Simulation summary

We ran rev-vdW-DF2 on PdNiSi$_2$ in Pmc2$_1$ and found that its formation energy is -0.50 eV per atom. We ran LDA on Zr$_4$CSb$_2$P in P$\bar{3}$m1 and found that its formation energy is -1.02 eV per atom. We ran HSE06 on Mg3AgZn2 in P4/mmm (remark: doubtful: it includes the strain energy of another functional's geometry) and found that its formation energy is -0.11 eV per atom. We ran PET-OMAD-S+D3(BJ) (machine-learned potential) on ordered Mg$_{0.5}$Hg$_{0.5}$SiAs$_{1.5}$P$_{0.5}$ in P1 and found that its formation energy is -0.14 eV per atom. In the lab, CaF2 (Fm-3m) shows a formation enthalpy of -1228 kJ/mol (fluorite, 298.15 K). We ran PBEsol on fluorite CaF$_2$ and found that its formation energy is -3.96 eV per atom. When Ta3TeS in Cmcm is calculated with HSE06+D3(BJ), the formation energy is -0.58 eV per atom. When TlNbO3 in R3m is calculated with RPA@r2SCAN, the formation energy is -2.20 eV per atom. When B$_3$PAsSb in P3m1 is calculated with HSE06, the formation energy is 0.02 eV per atom. We ran AM05 on VAgSi2 in P4/mmm and found that its formation energy is -0.02 eV per atom. When BaSr3Mg2Sb4 in Cm is calculated with r2SCAN+SOC, the formation energy is -1.12 eV per atom. We ran r2SCAN+rVV10 on Bi2OTe2 in C2/m (remark: doubtful: it includes the strain energy of another functional's geometry) and found that its formation energy is -0.58 eV per atom. We ran HSE06 on HfSn$_5$Se$_{12}$ in C2 (remark: doubtful: it relaxed to a cell whose proportions differ from the given one's by over 8%) and found that its formation energy is -0.52 eV per atom. When BaNi$_2$Ge$_2$O$_7$ in I4/mmm is calculated with MS0 (remark: not the ground state; doubtful: it includes the strain energy of another functional's geometry), the formation energy is -1.79 eV per atom. When NaLi2YSb2 in P-3m1 is calculated with MACE-MPA-0 (machine-learned potential), the formation energy is -0.77 eV per atom. Experiment gives RuSi2 (phase not stated) a formation enthalpy of -0.231 eV/atom (298 K). We ran PET-OMat-S (machine-learned potential) on RuSi2 in I4/mcm and found that its formation energy is -0.32 eV per atom. We ran PBEsol on ordered In$_{0.75}$Ga$_{0.25}$As$_{0.75}$Sb$_{0.25}$ in Pmm2 and found that its formation energy is -0.16 eV per atom. When ordered YTiSi$_{0.75}$Ge$_{0.25}$ in I4mm is calculated with LDA (remark: doubtful: it includes the strain energy of another functional's geometry), the formation energy is -0.73 eV per atom. We ran HSE06+D3(BJ) on IrClBr$_3$ in Cc and found that its formation energy is -0.48 eV per atom. When MgLaAuGe$_2$ in I$\bar{4}$m2 is calculated with PBEsol, the formation energy is -0.67 eV per atom. We ran r2SCAN on AgLu$_2$AsSe$_2$ in I$\bar{4}$m2 and found that its formation energy is -1.19 eV per atom. We ran HSE06 on ordered CdSiAs$_{0.5}$Sb$_{1.5}$ in C2 and found that its formation energy is -0.03 eV per atom. When Mg$_3$CuAl$_3$Si$_2$ in P$\bar{6}$2m is calculated with r2SCAN, the formation energy is -0.14 eV per atom. When PbSiC in Imm2 is calculated with r2SCAN+D3(BJ), the formation energy is 0.94 eV per atom. We ran PBEsol on Sr$_2$Au$_2$ZnSi$_5$ in Amm2 and found that its formation energy is -0.41 eV per atom. We ran PBEsol on ordered K$_2$Se$_{0.5}$Te$_{0.5}$ in R$\bar{3}$m and found that its formation energy is -1.03 eV per atom. When SrMoO4 (I41/a) is measured, the formation enthalpy is -1544 kJ/mol. We ran WC on tetragonal SrMoO$_4$ (remark: doubtful: it includes the strain energy of another functional's geometry) and found that its formation energy is -2.61 eV per atom. When ordered Cd$_{0.6}$Zn$_{0.4}$Te in R3m is calculated with WC, the formation energy is -0.28 eV per atom. We ran r2SCAN on InHfSb in P4/nmm and found that its formation energy is -0.29 eV per atom. We ran PBEsol on Ca2PdH4 in I4/mmm and found that its formation energy is -0.60 eV per atom. We ran PBEsol on KRuSe$_2$ in R3m and found that its formation energy is -0.51 eV per atom. We ran r2SCAN on Zr3PtNi2Zn3 in P-62m and found that its formation energy is -0.58 eV per atom. When Cs$_2$SrZnI$_2$Br$_4$ in I4/mmm is calculated with PBEsol, the formation energy is -1.63 eV per atom.